Computed values

When LaCoO3 (space group P2_1/m, monoclinic) is calculated with DFT-r2SCAN, the net magnetic moment is 0.00 μB/atom. Experiment gives LaCoO3 (perovskite, pseudocubic) a saturation moment per atom of 0.7 μB (10 K, per Co, at 25 kOe in plane; epitaxial film, tensile-strained on SrTiO3/Si(100), SQUID magnetometry).
When Pb15TcO16 (space group I4mm, tetragonal) is calculated with DFT-r2SCAN (remark: the magnetic order is undecided), the net magnetic moment is 0.09 μB/atom.